Relaxed structures from a DFT study of HCOOH adsorbed on Mo(321) precovered with 5.4 I per nm²

They can include metastable forms and reference structures, such as a clean host or a free molecule. Learned potentials proposed many of the starting structures, and made any amorphous part.

A slab (CH2I6Mo66O2), relaxed in rev-vdW-DF2 with the first 30 atoms held:
77
Lattice="9.9571 0 0 -1.9914 11.1768 0 0 0 25" pbc="T T F"
Mo 0 0 6
Mo 7.966 1.863 6
Mo 5.974 3.726 6
Mo 3.983 5.588 6
Mo 1.991 7.451 6
Mo 0 9.314 6
Mo 2.987 0.532 6.841
Mo 0.996 2.395 6.841
Mo 8.961 4.258 6.841
Mo 6.97 6.121 6.841
Mo 4.978 7.983 6.841
Mo 2.987 9.846 6.841
Mo 5.974 1.065 7.683
Mo 3.983 2.927 7.683
Mo 1.991 4.79 7.683
Mo 0 6.653 7.683
Mo 7.966 8.516 7.683
Mo 5.974 10.379 7.683
Mo 8.961 1.597 8.525
Mo 6.97 3.46 8.525
Mo 4.978 5.322 8.525
Mo 2.987 7.185 8.525
Mo 0.996 9.048 8.525
Mo -0.996 10.911 8.525
Mo 3.983 0.266 9.366
Mo 1.991 2.129 9.366
Mo 0 3.992 9.366
Mo 7.966 5.854 9.366
Mo 5.974 7.717 9.366
Mo 3.983 9.58 9.366
Mo 6.988 0.792 10.219
Mo 4.992 2.664 10.204
Mo 2.997 4.534 10.191
Mo 1.017 6.387 10.225
Mo -0.964 8.245 10.212
Mo 6.983 10.1 10.205
Mo 7.997 3.176 11.05
Mo 2.05 8.771 11.047
Mo 0.039 10.643 11.049
Mo 0.051 1.31 11.078
Mo 6.019 5.013 11.066
Mo 4.032 6.907 11.084
Mo 4.997 0.003 11.884
Mo 3.002 1.872 11.89
Mo 1.03 3.707 11.885
Mo -0.96 5.557 11.897
Mo 6.986 7.387 11.893
Mo 4.997 9.319 11.896
Mo 6.036 2.292 12.747
Mo 4.011 4.233 12.704
Mo 0.022 7.957 12.706
Mo 7.968 9.799 12.703
Mo 7.977 0.486 12.764
Mo 2.031 6.098 12.754
Mo 1.006 10.37 13.431
Mo 8.955 2.893 13.482
Mo 5.02 6.732 13.528
Mo 2.974 8.595 13.516
Mo 1.03 1.048 13.565
Mo 6.97 4.701 13.609
Mo 4.103 1.756 14.276
Mo 1.91 3.444 14.291
Mo -0.025 5.323 14.273
Mo 7.976 7.259 14.255
Mo 5.969 8.957 14.268
Mo 3.92 10.88 14.433
O 5.007 4.756 14.547
C 4.528 3.664 15.432
I -0.871 9.672 15.447
I 1.944 7.028 15.665
O 3.265 4.089 15.969
I 0.071 2.165 16.064
H 5.271 3.604 16.25
H 3.278 5.043 16.247
I 7.9 5.452 16.38
I 4.298 0.537 16.736
I 5.436 9.89 16.757

A slab (CH2I6Mo66O2), relaxed in rev-vdW-DF2 with the first 30 atoms held:
77
Lattice="9.9571 0 0 -1.9914 11.1768 0 0 0 25" pbc="T T F"
Mo 0 0 6
Mo 7.966 1.863 6
Mo 5.974 3.726 6
Mo 3.983 5.588 6
Mo 1.991 7.451 6
Mo 0 9.314 6
Mo 2.987 0.532 6.841
Mo 0.996 2.395 6.841
Mo 8.961 4.258 6.841
Mo 6.97 6.121 6.841
Mo 4.978 7.983 6.841
Mo 2.987 9.846 6.841
Mo 5.974 1.065 7.683
Mo 3.983 2.927 7.683
Mo 1.991 4.79 7.683
Mo 0 6.653 7.683
Mo 7.966 8.516 7.683
Mo 5.974 10.379 7.683
Mo 8.961 1.597 8.525
Mo 6.97 3.46 8.525
Mo 4.978 5.322 8.525
Mo 2.987 7.185 8.525
Mo 0.996 9.048 8.525
Mo -0.996 10.911 8.525
Mo 3.983 0.266 9.366
Mo 1.991 2.129 9.366
Mo 0 3.992 9.366
Mo 7.966 5.854 9.366
Mo 5.974 7.717 9.366
Mo 3.983 9.58 9.366
Mo 6.991 0.802 10.206
Mo 4.995 2.675 10.215
Mo 3.007 4.522 10.216
Mo 1.013 6.388 10.215
Mo -0.981 8.257 10.209
Mo 6.982 10.117 10.23
Mo 0.043 1.309 11.071
Mo 8.008 3.176 11.059
Mo 6.014 5.042 11.069
Mo 4.033 6.899 11.06
Mo 2.029 8.763 11.055
Mo 0.037 10.623 11.072
Mo -0.966 5.588 11.831
Mo 3.032 1.846 11.871
Mo 1.026 3.702 11.907
Mo 6.987 7.451 11.917
Mo 5.003 9.334 11.876
Mo 2.999 11.17 11.856
Mo 5.991 2.318 12.725
Mo 2.001 6.057 12.726
Mo 7.977 0.475 12.799
Mo 4.009 4.202 12.781
Mo 0.011 7.921 12.754
Mo 7.957 9.775 12.76
Mo 2.997 8.504 13.448
Mo 0.995 1.049 13.51
Mo 8.954 3.057 13.482
Mo 6.981 4.786 13.497
Mo 4.976 6.792 13.51
Mo 0.992 10.491 13.519
Mo 4.022 1.524 14.346
Mo 1.982 3.394 14.251
Mo 0.013 5.319 14.324
Mo 8.017 7.074 14.27
Mo 3.943 10.898 14.275
Mo 5.939 9.009 14.429
I 8.968 1.163 15.518
I 4.975 4.86 15.516
I 1.015 8.421 15.451
H 2.116 0.249 16.073
O 3.879 1.762 16.475
I 1.084 4.448 16.741
I 7.368 8.037 16.74
I 4.226 10.034 16.847
O 2.201 0.367 17.082
C 3.171 1.206 17.333
H 3.322 1.403 18.403

A slab (CH2I6Mo66O2), relaxed in rev-vdW-DF2 with the first 30 atoms held:
77
Lattice="9.9571 0 0 -1.9914 11.1768 0 0 0 25" pbc="T T F"
Mo 0 0 6
Mo 7.966 1.863 6
Mo 5.974 3.726 6
Mo 3.983 5.588 6
Mo 1.991 7.451 6
Mo 0 9.314 6
Mo 2.987 0.532 6.841
Mo 0.996 2.395 6.841
Mo 8.961 4.258 6.841
Mo 6.97 6.121 6.841
Mo 4.978 7.983 6.841
Mo 2.987 9.846 6.841
Mo 5.974 1.065 7.683
Mo 3.983 2.927 7.683
Mo 1.991 4.79 7.683
Mo 0 6.653 7.683
Mo 7.966 8.516 7.683
Mo 5.974 10.379 7.683
Mo 8.961 1.597 8.525
Mo 6.97 3.46 8.525
Mo 4.978 5.322 8.525
Mo 2.987 7.185 8.525
Mo 0.996 9.048 8.525
Mo -0.996 10.911 8.525
Mo 3.983 0.266 9.366
Mo 1.991 2.129 9.366
Mo 0 3.992 9.366
Mo 7.966 5.854 9.366
Mo 5.974 7.717 9.366
Mo 3.983 9.58 9.366
Mo 6.979 0.814 10.233
Mo 5.004 2.66 10.215
Mo 3.013 4.521 10.221
Mo 1.02 6.361 10.201
Mo -0.975 8.249 10.2
Mo 6.989 10.118 10.189
Mo 0.035 1.299 11.065
Mo 8.003 3.181 11.068
Mo 6.036 5.038 11.063
Mo 4.035 6.913 11.056
Mo 2.046 8.758 11.058
Mo 0.037 10.625 11.062
Mo 7.002 7.453 11.848
Mo 4.971 0.008 11.915
Mo 2.997 1.845 11.888
Mo 1.012 3.693 11.925
Mo -0.947 5.561 11.908
Mo 4.994 9.32 11.892
Mo 7.966 0.508 12.72
Mo 4.042 4.226 12.683
Mo 0.071 7.911 12.688
Mo 7.963 9.797 12.721
Mo 6.007 2.365 12.804
Mo 2.02 6.053 12.763
Mo 1.01 1.004 13.519
Mo 9.009 2.926 13.495
Mo 6.993 4.862 13.505
Mo 5.024 6.695 13.481
Mo 2.983 8.569 13.515
Mo 0.989 10.339 13.506
Mo 3.894 1.736 14.339
Mo 2.076 3.381 14.277
Mo 8.136 7.193 14.257
Mo 5.869 9.119 14.272
Mo -0.046 5.382 14.387
Mo 3.879 10.783 14.386
O 7.923 9.281 14.837
C -1.006 10.243 14.937
I 3.008 6.44 15.489
H -0.161 9.75 15.476
O 0.564 0.215 15.645
I 6.011 3.241 15.625
H 9.57 0.098 15.936
I 0.067 3.239 16.279
I 3.912 0.06 16.562
I -0.734 6.888 16.781
I 5.483 10.315 16.773

A slab (CH2I6Mo66O2), relaxed in rev-vdW-DF2 with the first 30 atoms held:
77
Lattice="9.9571 0 0 -1.9914 11.1768 0 0 0 25" pbc="T T F"
Mo 0 0 6
Mo 7.966 1.863 6
Mo 5.974 3.726 6
Mo 3.983 5.588 6
Mo 1.991 7.451 6
Mo 0 9.314 6
Mo 2.987 0.532 6.841
Mo 0.996 2.395 6.841
Mo 8.961 4.258 6.841
Mo 6.97 6.121 6.841
Mo 4.978 7.983 6.841
Mo 2.987 9.846 6.841
Mo 5.974 1.065 7.683
Mo 3.983 2.927 7.683
Mo 1.991 4.79 7.683
Mo 0 6.653 7.683
Mo 7.966 8.516 7.683
Mo 5.974 10.379 7.683
Mo 8.961 1.597 8.525
Mo 6.97 3.46 8.525
Mo 4.978 5.322 8.525
Mo 2.987 7.185 8.525
Mo 0.996 9.048 8.525
Mo -0.996 10.911 8.525
Mo 3.983 0.266 9.366
Mo 1.991 2.129 9.366
Mo 0 3.992 9.366
Mo 7.966 5.854 9.366
Mo 5.974 7.717 9.366
Mo 3.983 9.58 9.366
Mo 6.99 0.804 10.212
Mo 4.993 2.665 10.234
Mo 3.006 4.521 10.218
Mo 1.014 6.391 10.217
Mo -0.976 8.255 10.214
Mo 6.987 10.114 10.216
Mo 0.039 1.315 11.062
Mo 8.008 3.179 11.068
Mo 6.012 5.035 11.07
Mo 4.025 6.895 11.065
Mo 2.03 8.765 11.062
Mo 0.048 10.631 11.053
Mo -0.977 5.589 11.832
Mo 5.003 9.313 11.83
Mo 3.009 1.878 11.887
Mo 1.02 3.717 11.913
Mo 6.995 7.428 11.91
Mo 3.01 11.166 11.909
Mo 5.978 2.325 12.737
Mo 1.987 6.051 12.73
Mo 7.962 9.789 12.729
Mo 7.979 0.476 12.763
Mo 3.979 4.189 12.811
Mo 0.014 7.936 12.761
Mo 1.007 1.062 13.443
Mo 8.957 3.054 13.506
Mo 6.968 4.773 13.5
Mo 4.968 6.775 13.491
Mo 3.005 8.498 13.487
Mo 0.992 10.501 13.502
Mo -0.033 5.328 14.303
Mo 8.003 7.091 14.281
Mo 5.971 9.055 14.321
Mo 4.038 10.797 14.261
Mo 3.918 1.531 14.401
Mo 2.014 3.456 14.368
I 9.061 1.096 15.524
I 4.963 4.843 15.538
I 1.039 8.573 15.535
O 2.573 2.024 16.115
I 5.516 0.755 16.726
I 7.094 8.201 16.721
I 1.008 4.877 16.793
H 0.775 10.964 16.872
C 2.011 1.516 17.111
O 2.178 0.281 17.507
H 1.325 2.104 17.732

A slab (CH2I6Mo66O2), relaxed in rev-vdW-DF2 with the first 30 atoms held:
77
Lattice="9.9571 0 0 -1.9914 11.1768 0 0 0 25" pbc="T T F"
Mo 0 0 6
Mo 7.966 1.863 6
Mo 5.974 3.726 6
Mo 3.983 5.588 6
Mo 1.991 7.451 6
Mo 0 9.314 6
Mo 2.987 0.532 6.841
Mo 0.996 2.395 6.841
Mo 8.961 4.258 6.841
Mo 6.97 6.121 6.841
Mo 4.978 7.983 6.841
Mo 2.987 9.846 6.841
Mo 5.974 1.065 7.683
Mo 3.983 2.927 7.683
Mo 1.991 4.79 7.683
Mo 0 6.653 7.683
Mo 7.966 8.516 7.683
Mo 5.974 10.379 7.683
Mo 8.961 1.597 8.525
Mo 6.97 3.46 8.525
Mo 4.978 5.322 8.525
Mo 2.987 7.185 8.525
Mo 0.996 9.048 8.525
Mo -0.996 10.911 8.525
Mo 3.983 0.266 9.366
Mo 1.991 2.129 9.366
Mo 0 3.992 9.366
Mo 7.966 5.854 9.366
Mo 5.974 7.717 9.366
Mo 3.983 9.58 9.366
Mo 7.007 0.794 10.216
Mo 4.999 2.661 10.21
Mo 3.011 4.512 10.22
Mo 1.004 6.395 10.21
Mo -0.973 8.264 10.209
Mo 6.987 10.114 10.223
Mo 4.021 6.901 11.026
Mo 0.054 1.321 11.063
Mo 8.01 3.196 11.066
Mo 6.026 5.037 11.083
Mo 2.038 8.748 11.052
Mo 0.045 10.628 11.069
Mo 3.014 1.858 11.901
Mo 1.041 3.716 11.873
Mo -0.995 5.594 11.886
Mo 6.998 7.452 11.898
Mo 4.993 9.306 11.919
Mo 3.007 11.149 11.853
Mo 7.963 0.492 12.74
Mo 5.997 2.356 12.721
Mo 2.049 6.026 12.71
Mo 3.987 4.202 12.768
Mo 0.047 7.962 12.762
Mo 7.986 9.829 12.751
Mo 1 1.134 13.495
Mo 9.039 2.965 13.469
Mo 4.952 6.658 13.457
Mo 2.993 8.476 13.525
Mo 1.06 10.378 13.473
Mo 6.997 4.819 13.606
Mo 0.166 5.348 14.246
Mo 7.829 7.238 14.242
Mo 4.025 1.472 14.26
Mo 3.976 10.966 14.313
Mo 1.979 3.469 14.438
Mo 5.93 9.043 14.369
O -0.077 7.484 14.897
C 0.879 8.526 15.036
I 7.136 2.511 15.479
O 2.113 7.993 15.524
I 8.065 10.611 15.598
H 1.99 7.052 15.822
H 0.502 9.26 15.774
I 5.957 6.16 16.075
I 3.258 2.038 16.779
I 0.972 4.873 16.841
I 4.54 9.905 16.801

A slab (I6Mo66), relaxed in rev-vdW-DF2 with the first 30 atoms held:
72
Lattice="9.9571 0 0 -1.9914 11.1768 0 0 0 25" pbc="T T F"
Mo 0 0 6
Mo 7.966 1.863 6
Mo 5.974 3.726 6
Mo 3.983 5.588 6
Mo 1.991 7.451 6
Mo 0 9.314 6
Mo 2.987 0.532 6.841
Mo 0.996 2.395 6.841
Mo 8.961 4.258 6.841
Mo 6.97 6.121 6.841
Mo 4.978 7.983 6.841
Mo 2.987 9.846 6.841
Mo 5.974 1.065 7.683
Mo 3.983 2.927 7.683
Mo 1.991 4.79 7.683
Mo 0 6.653 7.683
Mo 7.966 8.516 7.683
Mo 5.974 10.379 7.683
Mo 8.961 1.597 8.525
Mo 6.97 3.46 8.525
Mo 4.978 5.322 8.525
Mo 2.987 7.185 8.525
Mo 0.996 9.048 8.525
Mo -0.996 10.911 8.525
Mo 3.983 0.266 9.366
Mo 1.991 2.129 9.366
Mo 0 3.992 9.366
Mo 7.966 5.854 9.366
Mo 5.974 7.717 9.366
Mo 3.983 9.58 9.366
Mo 6.999 0.799 10.223
Mo 4.999 2.667 10.212
Mo 3.006 4.516 10.225
Mo 1.017 6.392 10.203
Mo -0.979 8.264 10.207
Mo 6.982 10.115 10.213
Mo 4.018 6.896 11.028
Mo 0.05 1.316 11.077
Mo 8.006 3.184 11.073
Mo 6.018 5.029 11.089
Mo 2.039 8.771 11.057
Mo 0.043 10.632 11.062
Mo 5.01 0.003 11.835
Mo -0.991 5.577 11.845
Mo 3.006 1.858 11.919
Mo 1.022 3.741 11.884
Mo 7.001 7.439 11.886
Mo 5.006 9.3 11.924
Mo 0.067 7.936 12.701
Mo 7.976 0.472 12.754
Mo 5.992 2.345 12.756
Mo 3.954 4.217 12.772
Mo 2.007 6.083 12.754
Mo 7.974 9.8 12.758
Mo 2.996 8.56 13.449
Mo 1.001 1.162 13.505
Mo 9.018 2.947 13.479
Mo 4.94 6.683 13.458
Mo 0.999 10.386 13.489
Mo 6.982 4.848 13.572
Mo 8.003 7.157 14.198
Mo 4.018 1.486 14.272
Mo 0.044 5.363 14.27
Mo 3.969 10.896 14.306
Mo 2.02 3.497 14.409
Mo 5.935 9.004 14.359
I 7.08 2.714 15.496
I -1.078 10.207 15.491
I 6.013 6.43 16.097
I 1.175 5.316 16.699
I 3.209 2.209 16.757
I 4.859 10.099 16.792
